DFT-PBE gives Ta5Al2C3 [R-3m] (at 8 GPa) a lattice constant a of 3.066 Å, a c of 49.23 Å, a density ρ of 12.37 g/cm³, an average nearest-neighbour interatomic distance of 2.303 Å, a minimum first-shell coordination distance d_min of C of 2.165 Å and a distance from C to its farthest first-shell neighbor of 2.202 Å.
DFT-PBEsol gives LiAgGa2S4 [I-42m] (under biaxial strain of +1.2% in the (001) plane) a lattice constant a of 5.305 Å, a c of 11.57 Å, a density ρ of 3.902 g/cm³, an average nearest-neighbour interatomic distance of 2.336 Å, a minimum first-shell coordination distance d_min of Ga of 2.302 Å and a distance from Ga to its farthest first-shell neighbor of 2.302 Å.
DFT-r2SCAN predicts that a sheet of Ge2BiSb3Te8 has a lattice constant a of 4.260 Å, a lattice constant b of 7.386 Å, an average nearest-neighbour interatomic distance of 2.954 Å, a height difference Δz between the highest and lowest atoms of 11.26 Å, a minimum first-shell coordination distance d_min of Bi of 3.085 Å and a distance from Bi to its farthest first-shell neighbor of 3.200 Å.
DFT-PBEsol predicts that Ni8GeSi7 [Cm] (under biaxial strain of -1% in the (001) plane) has a lattice constant a of 11.01 Å, a lattice constant b of 6.619 Å, a c of 5.201 Å, a density ρ of 6.472 g/cm³, an average nearest-neighbour interatomic distance of 2.269 Å and a minimum first-shell coordination distance d_min of Ni of 2.250 Å.
DFT-PBEsol gives KLiMn3S6 [C2] (at 12 GPa) (remark: doubtful) a lattice constant a of 5.175 Å, a lattice constant b of 9.691 Å, a c of 6.805 Å, a density ρ of 4.224 g/cm³, an average nearest-neighbour interatomic distance of 2.273 Å and a mean bond length between the S site and its 3 nearest neighbours of 2.236 Å.
DFT-PBEsol predicts that Ni2SSe [P-6m2] has a lattice constant a of 3.524 Å, a c of 5.118 Å, a density ρ of 6.890 g/cm³, an average nearest-neighbour interatomic distance of 2.391 Å, a minimum first-shell coordination distance d_min of Se of 2.431 Å and a distance from Se to its farthest first-shell neighbor of 2.431 Å.
DFT-PBEsol predicts that BiAuNAs [R3m] (at 3 GPa) has a lattice constant a of 3.808 Å, a c of 19.73 Å, a density ρ of 9.951 g/cm³, an average nearest-neighbour interatomic distance of 2.296 Å and a mean radius of the first coordination shell around the bismuth site of 2.262 Å.
DFT-PBE predicts that Ni4SiGe3 [Pm] has a lattice constant a of 5.350 Å, a lattice constant b of 3.444 Å, a c of 5.798 Å, a density ρ of 7.472 g/cm³, an average nearest-neighbour interatomic distance of 2.337 Å and a conventional unit cell angle β of 90.00 deg.
DFT-PBE gives TaVN2 [P-6] (at 1.5 GPa) a lattice constant a of 5.076 Å, a c of 5.633 Å, a density ρ of 10.30 g/cm³, an average nearest-neighbour interatomic distance of 2.015 Å, a minimum first-shell coordination distance d_min of V of 1.928 Å and a distance from V to its farthest first-shell neighbor of 2.086 Å.
DFT-PBE gives OsAgS3 [R3c] (-2% biaxial strain in the (0001) plane) a lattice constant a of 6.167 Å, a c of 16.45 Å, a density ρ of 7.249 g/cm³, an average nearest-neighbour interatomic distance of 2.334 Å, a minimum first-shell coordination distance d_min of Ag of 2.493 Å and a distance from Ag to its farthest first-shell neighbor of 2.574 Å.
DFT (LDA) predicts that ferroelectric LiNbO3 [R3c] (under biaxial strain of +3% in the (0001) plane) has a lattice constant a of 5.224 Å, a c of 13.45 Å, a density ρ of 4.634 g/cm³, an average nearest-neighbour interatomic distance of 1.933 Å, a minimum first-shell coordination distance d_min of Li of 2.099 Å and a distance from Li to its farthest first-shell neighbor of 2.246 Å. Experiment gives unstrained LiNbO3 (R3c) a = 5.147, c = 13.856 Å (hexagonal axes) and a density of 4.7 g/cm³ (single crystal, Li-deficient).
DFT-PBEsol predicts that soda niter (NaNO3) has a lattice constant a of 5.113 Å, a c of 16.44 Å, a density ρ of 2.275 g/cm³, an average nearest-neighbour interatomic distance of 1.488 Å, a minimum first-shell coordination distance d_min of O of 1.261 Å and a distance from O to its farthest first-shell neighbor of 1.261 Å. Experiment gives it a = 5.07, c = 16.829 Å (soda niter (calcite type), 298 K, X-ray diffraction) and a density of 2.27 g/cm³ (soda nitre, specific gravity).